## gas-phase ion-pair formation e⁻ + Zr(NMe2)4 → Zr(NMe2)3⁺ + NMe2⁻ + e⁻
ωB97M-V//ωB97X-D3(BJ) results
remark: not checked against measurements
minimum energy thermochemically required for the reaction at 0 K: 8.49 eV

## dissociative attachment of a free electron to SiF(NCO) (gas phase, products Si(NCO)⁻ and F)
ωB97M-V//ωB97X-D3(BJ) results
remark: not checked against measurements
minimum energy thermochemically required for the reaction at 0 K: 5.24 eV

## electron-impact fragmentation of WCl5(NH2) gas into the cation WCl4(NH2)⁺ and the atomic anion Cl⁻
B2GP-PLYP-D3(BJ)//ωB97X-D3(BJ) results
remark: not checked against measurements
minimum energy thermochemically required for the reaction at 0 K: 6.76 eV

## electron-induced breakup of a free AlCl2(OCH2CF3) molecule into structurally rearranged AlCl(OCH2CF3)⁺, a neutral chlorine atom and 2 outgoing electrons
r2SCAN-D4//ωB97X-D3(BJ) results
remark: not checked against measurements
minimum energy thermochemically required for the reaction at 0 K: 11.69 eV

## electron-impact fragmentation of ZrOF gas into the cation ZrO⁺ and the atomic anion F⁻
B2GP-PLYP-D3(BJ)//ωB97X-D3(BJ) results
remark: not checked against measurements
minimum energy thermochemically required for the reaction at 0 K: 9.71 eV

## fragmentation of gaseous InCl2(NiPr2) into InCl2 and NiPr2⁻ upon electron capture
ωB97M-V//ωB97X-D3(BJ) results
remark: not checked against measurements
minimum energy thermochemically required for the reaction at 0 K: 1.72 eV

## gas-phase dissociative ionization e⁻ + InH2(NHMe) → InH2⁺ + NHMe + 2 e⁻
CCSD(T)//ωB97X-D3(BJ) results
remark: not checked against measurements
minimum energy thermochemically required for the reaction at 0 K: 9.71 eV

## gas-phase dissociative ionization e⁻ + Hdmae → CH2NMe2 + CH2OH⁺ + 2 e⁻, parent molecule: 2-dimethylaminoethanol
B2GP-PLYP-D3(BJ)//ωB97X-D3(BJ) results
remark: this method's mean absolute error is over its lab check's limit
minimum energy thermochemically required for the reaction at 0 K: 10.77 eV

## gas-phase dissociative ionization e⁻ + AlMe2(acac) → AlMe2 + acac⁺ (rearranged) + 2 e⁻, acac: acetylacetonato
B2GP-PLYP-D3(BJ)//ωB97X-D3(BJ) results
remark: not checked against measurements
minimum energy thermochemically required for the reaction at 0 K: 14.33 eV

## gas-phase dissociative electron attachment e⁻ + BH2(SMe) → BH2⁻ + SMe
r2SCAN-D4//ωB97X-D3(BJ) results
remark: not checked against measurements; a ground state's spin is unsure
minimum energy thermochemically required for the reaction at 0 K: 4.14 eV

## the gas-phase dissociative electron attachment e⁻ + ReO2Cl3 → ReO2Cl2 + Cl⁻
r2SCAN-D4//ωB97X-D3(BJ) results
remark: not checked against measurements
minimum energy thermochemically required for the reaction at 0 K: -1.37 eV

## the gas-phase dissociative electron attachment e⁻ + VO(OMe)3 → VO(OMe)2⁻ + OCH3
PBE0-D3(BJ)//ωB97X-D3(BJ) results
remark: not checked against measurements
minimum energy thermochemically required for the reaction at 0 K: 2.26 eV

## electron-impact fragmentation of BCl2Br gas into the cation BCl2⁺ and the atomic anion Br⁻
PBE0-D3(BJ)//ωB97X-D3(BJ) results
remark: not checked against measurements
minimum energy thermochemically required for the reaction at 0 K: 8.41 eV

## gas-phase dissociative ionization e⁻ + dmp → CH2NMe2⁺ + C2H4 + 2 e⁻, parent molecule: 3-dimethylaminopropyl radical
r2SCAN-D4//ωB97X-D3(BJ) results
remark: not checked against measurements
minimum energy thermochemically required for the reaction at 0 K: 6.35 eV

## gas-phase dissociative electron attachment e⁻ + (SiMeCl2)2 → CH3SiCl2SiCl2⁻ + CH3, parent molecule: 1,1,2,2-tetrachloro-1,2-dimethyldisilane
r2SCAN-D4//ωB97X-D3(BJ) results
remark: not checked against measurements
minimum energy thermochemically required for the reaction at 0 K: 0.86 eV

## gas-phase dissociative electron attachment e⁻ + ZrF4(PMe3) → ZrF3(PMe3) + F⁻
r2SCAN-D4//ωB97X-D3(BJ) results
remark: not checked against measurements
minimum energy thermochemically required for the reaction at 0 K: 3.35 eV

## gas-phase dissociative ionization e⁻ + Ge(OH)(OiPr) → Ge(OH) + OiPr⁺ (rearranged) + 2 e⁻
CCSD(T)//ωB97X-D3(BJ) results
remark: not checked against measurements
minimum energy thermochemically required for the reaction at 0 K: 9.83 eV

## the gas-phase dissociative ionization e⁻ + Si(NMe2)2(OEt) → Si(NMe2)2⁺ + OEt + 2 e⁻
B2GP-PLYP-D3(BJ)//ωB97X-D3(BJ) results
remark: not checked against measurements; a structure keeps a stray imaginary mode
minimum energy thermochemically required for the reaction at 0 K: 10.31 eV

## gas-phase dissociative electron attachment e⁻ + Al(iBu) → Al + iBu⁻
B2GP-PLYP-D3(BJ)//ωB97X-D3(BJ) results
remark: not checked against measurements
minimum energy thermochemically required for the reaction at 0 K: 2.77 eV

## the gas-phase dissociative electron attachment e⁻ + NEtMe2 → NMe2 + C2H5⁻, parent molecule: ethyldimethylamine
PBE0-D3(BJ)//ωB97X-D3(BJ) results
remark: not checked against measurements
minimum energy thermochemically required for the reaction at 0 K: 3.49 eV

## the gas-phase dissociative electron attachment e⁻ + Al(iPr)3 → Al(iPr)2 + iPr⁻
PBE0-D3(BJ)//ωB97X-D3(BJ) results
remark: not checked against measurements
minimum energy thermochemically required for the reaction at 0 K: 3.23 eV

## gas-phase dissociative ionization e⁻ + GeMe(NH2) → Ge(NH2)⁺ + CH3 + 2 e⁻
ωB97M-V//ωB97X-D3(BJ) results
remark: not checked against measurements
minimum energy thermochemically required for the reaction at 0 K: 9.50 eV

## gas-phase dissociative ionization e⁻ + Ta(O)Me2 → Ta(O)Me + CH3⁺ + 2 e⁻
ωB97M-V//ωB97X-D3(BJ) results
remark: not checked against measurements; spin-contaminated
minimum energy thermochemically required for the reaction at 0 K: 13.11 eV

## fragmentation of gaseous YH2(NH2) into YH2 and NH2⁻ upon electron capture
ωB97M-V//ωB97X-D3(BJ) results
remark: not checked against measurements
minimum energy thermochemically required for the reaction at 0 K: 3.74 eV